First-principles data

Task: estimate the DFT-HSE06 result for V_O in an W(110)/m-HfO2(010)/W(110) stack (in m-HfO2, 8.8 Å from the outermost atomic plane of the electrode at interface 2, coordinated by 3 Hf, 9.4×10¹³ cm⁻²) (remark: one site in one model; another charge is nearly as low).
Answer: charge state adopted at the electrode's Fermi energy 1 e, electron transfer to the electrode from the defect (QTAIM/Bader), number of electrons 0.27 and shortest Hf-Hf distance across the vacancy 3.42 Å

Task: estimate the DFT-r2SCAN result for N substituting for O in a TiN(001)/monoclinic HfO2(010)/TiN(001) stack carrying 7.5 extra O atoms per nm² (in m-HfO2, 10.0 Å from the outermost atomic plane of the electrode at interface 1, coordinated by 3 Hf, 9.4×10¹³ cm⁻²) (remark: one site in one model).
Answer: charge state adopted at the electrode's Fermi energy -1 e, electron transfer to the electrode from the defect (QTAIM/Bader), number of electrons -0.35, net Bader charge of the N atom -1.67 e and distance from the N atom to its nearest bonded neighbour, Hf 1.97 Å